First-principles data

With scalar-relativistic r²SCAN, we obtain for a free pair of neutral tin and lead atoms (lowest of the calculated electronic states) a ΔE from the lowest to the next-lowest electronic configuration found at R = 0.4 Å of 0.54 eV, a ΔE from the lowest to the next-lowest electronic configuration found at R = 0.45 Å of 0.04 eV, a ΔE from the lowest to the next-lowest electronic configuration found at R = 0.5 Å of 0.50 eV, a ΔE from the lowest to the next-lowest electronic configuration found at R = 0.7 Å of 0.48 eV, a ΔE from the lowest to the next-lowest electronic configuration found at R = 0.8 Å of 0.18 eV and a ΔE from the lowest to the next-lowest electronic configuration found at R = 0.9 Å of 0.69 eV.
Calculations on a free pair of neutral chromium and manganese atoms (lowest of the calculated electronic states) with scalar-relativistic r²SCAN yield a ΔE from the lowest to the next-lowest electronic configuration found at R = 0.9 Å of 0.37 eV, a ΔE from the lowest to the next-lowest electronic configuration found at R = 1 Å of 0.23 eV, a ΔE from the lowest to the next-lowest electronic configuration found at R = 1.1 Å of 0.17 eV, a ΔE from the lowest to the next-lowest electronic configuration found at R = 1.2 Å of 0.06 eV, a ΔE from the lowest to the next-lowest electronic configuration found at R = 1.3 Å of 0.01 eV and a ΔE from the lowest to the next-lowest electronic configuration found at R = 1.4 Å of 0.02 eV.
Calculations on a free pair of neutral helium and indium atoms (lowest of the calculated electronic states) with scalar-relativistic r²SCAN yield a ΔE from the lowest to the next-lowest electronic configuration found at R = 2.4 Å of 0.66 eV, a ΔE from the lowest to the next-lowest electronic configuration found at R = 2.6 Å of 0.45 eV and a ΔE from the lowest to the next-lowest electronic configuration found at R = 2.8 Å of 0.30 eV.
Calculations on an isolated pair of neutral Ni and Tc atoms (lowest electronic state found) with scalar-relativistic r²SCAN yield a ΔE from the lowest to the next-lowest electronic configuration found at R = 1.4 Å of 0.51 eV, a ΔE from the lowest to the next-lowest electronic configuration found at R = 1.5 Å of 0.03 eV, a ΔE from the lowest to the next-lowest electronic configuration found at R = 1.6 Å of 0.35 eV, a ΔE from the lowest to the next-lowest electronic configuration found at R = 1.8 Å of 0.75 eV and a ΔE from the lowest to the next-lowest electronic configuration found at R = 2 Å of 0.92 eV.
With scalar-relativistic r²SCAN, we obtain for a free pair of neutral magnesium and cobalt atoms (lowest of the calculated electronic states) a ΔE from the lowest to the next-lowest electronic configuration found at R = 0.7 Å of 0.50 eV, a ΔE from the lowest to the next-lowest electronic configuration found at R = 0.8 Å of 0.50 eV, a ΔE from the lowest to the next-lowest electronic configuration found at R = 0.9 Å of 0.60 eV, a ΔE from the lowest to the next-lowest electronic configuration found at R = 1 Å of 0.82 eV, a ΔE from the lowest to the next-lowest electronic configuration found at R = 1.2 Å of 0.63 eV and a ΔE from the lowest to the next-lowest electronic configuration found at R = 1.3 Å of 0.05 eV.
Calculations on a free pair of neutral scandium and thallium atoms (lowest of the calculated electronic states) with scalar-relativistic r²SCAN yield a ΔE from the lowest to the next-lowest electronic configuration found at R = 2 Å of 0.04 eV, a ΔE from the lowest to the next-lowest electronic configuration found at R = 2.2 Å of 0.09 eV, a ΔE from the lowest to the next-lowest electronic configuration found at R = 2.4 Å of 0.21 eV and a ΔE from the lowest to the next-lowest electronic configuration found at R = 2.6 Å of 0.36 eV.
Calculations on an isolated pair of neutral Ca and Mo atoms (lowest electronic state found) with scalar-relativistic r²SCAN yield a ΔE from the lowest to the next-lowest electronic configuration found at R = 1.2 Å of 0.03 eV, a ΔE from the lowest to the next-lowest electronic configuration found at R = 1.3 Å of 0.11 eV, a ΔE from the lowest to the next-lowest electronic configuration found at R = 1.4 Å of 0.50 eV, a ΔE from the lowest to the next-lowest electronic configuration found at R = 1.5 Å of 0.72 eV, a ΔE from the lowest to the next-lowest electronic configuration found at R = 1.6 Å of 0.73 eV and a ΔE from the lowest to the next-lowest electronic configuration found at R = 1.8 Å of 0.48 eV.
With scalar-relativistic r²SCAN, we obtain for an isolated pair of neutral Pt and Bi atoms (lowest electronic state found) a ΔE from the lowest to the next-lowest electronic configuration found at R = 1.3 Å of 0.56 eV, a ΔE from the lowest to the next-lowest electronic configuration found at R = 1.4 Å of 0.78 eV, a ΔE from the lowest to the next-lowest electronic configuration found at R = 1.5 Å of 0.24 eV, a ΔE from the lowest to the next-lowest electronic configuration found at R = 1.6 Å of 0.93 eV and a ΔE from the lowest to the next-lowest electronic configuration found at R = 2.4 Å of 0.59 eV.
With scalar-relativistic r²SCAN, we obtain for a free pair of neutral niobium and rhodium atoms (lowest of the calculated electronic states) a ΔE from the lowest to the next-lowest electronic configuration found at R = 0.35 Å of 0.14 eV, a ΔE from the lowest to the next-lowest electronic configuration found at R = 0.4 Å of 0.10 eV, a ΔE from the lowest to the next-lowest electronic configuration found at R = 0.45 Å of 0.33 eV, a ΔE from the lowest to the next-lowest electronic configuration found at R = 0.5 Å of 0.08 eV, a ΔE from the lowest to the next-lowest electronic configuration found at R = 0.6 Å of 0.32 eV and a ΔE from the lowest to the next-lowest electronic configuration found at R = 0.7 Å of 0.10 eV.
Calculations on a free pair of neutral boron and silicon atoms (lowest of the calculated electronic states) with scalar-relativistic r²SCAN yield a ΔE from the lowest to the next-lowest electronic configuration found at R = 0.25 Å of 0.16 eV, a ΔE from the lowest to the next-lowest electronic configuration found at R = 0.3 Å of 0.16 eV, a ΔE from the lowest to the next-lowest electronic configuration found at R = 0.35 Å of 0.51 eV, a ΔE from the lowest to the next-lowest electronic configuration found at R = 1.1 Å of 0.70 eV, a ΔE from the lowest to the next-lowest electronic configuration found at R = 1.2 Å of 0.06 eV and a ΔE from the lowest to the next-lowest electronic configuration found at R = 1.3 Å of 0.76 eV.
With scalar-relativistic r²SCAN, we obtain for a pair of neutral O atoms in vacuum (lowest of the calculated electronic states) a ΔE from the lowest to the next-lowest electronic configuration found at R = 0.6 Å of 0.71 eV.
Calculations on an isolated pair of neutral Si and Zn atoms (lowest electronic state found) with scalar-relativistic r²SCAN yield a ΔE from the lowest to the next-lowest electronic configuration found at R = 1.2 Å of 0.57 eV and a ΔE from the lowest to the next-lowest electronic configuration found at R = 1.3 Å of 0.87 eV.
Calculations on a free pair of neutral iron and osmium atoms (lowest of the calculated electronic states) with scalar-relativistic r²SCAN yield a ΔE from the lowest to the next-lowest electronic configuration found at R = 1.4 Å of 0.60 eV, a ΔE from the lowest to the next-lowest electronic configuration found at R = 1.5 Å of 0.26 eV, a ΔE from the lowest to the next-lowest electronic configuration found at R = 1.6 Å of 0.13 eV, a ΔE from the lowest to the next-lowest electronic configuration found at R = 1.8 Å of 0.01 eV and a ΔE from the lowest to the next-lowest electronic configuration found at R = 2 Å of 0.62 eV.
Calculations on an isolated pair of neutral Br and Xe atoms (lowest electronic state found) with scalar-relativistic r²SCAN yield a ΔE from the lowest to the next-lowest electronic configuration found at R = 1.1 Å of 0.56 eV, a ΔE from the lowest to the next-lowest electronic configuration found at R = 1.2 Å of 0.08 eV, a ΔE from the lowest to the next-lowest electronic configuration found at R = 1.3 Å of 0.40 eV, a ΔE from the lowest to the next-lowest electronic configuration found at R = 1.4 Å of 0.82 eV and a ΔE from the lowest to the next-lowest electronic configuration found at R = 3 Å of 0.78 eV.
With scalar-relativistic r²SCAN, we obtain for a free pair of neutral magnesium and nickel atoms (lowest of the calculated electronic states) a ΔE from the lowest to the next-lowest electronic configuration found at R = 0.25 Å of 0.82 eV, a ΔE from the lowest to the next-lowest electronic configuration found at R = 0.5 Å of 0.90 eV, a ΔE from the lowest to the next-lowest electronic configuration found at R = 0.6 Å of 0.41 eV, a ΔE from the lowest to the next-lowest electronic configuration found at R = 0.7 Å of 0.09 eV, a ΔE from the lowest to the next-lowest electronic configuration found at R = 0.8 Å of 0.25 eV and a ΔE from the lowest to the next-lowest electronic configuration found at R = 0.9 Å of 0.07 eV.
Calculations on a free pair of neutral beryllium and nitrogen atoms (lowest of the calculated electronic states) with scalar-relativistic r²SCAN yield a ΔE from the lowest to the next-lowest electronic configuration found at R = 1.2 Å of 0.38 eV and a ΔE from the lowest to the next-lowest electronic configuration found at R = 1.3 Å of 0.29 eV.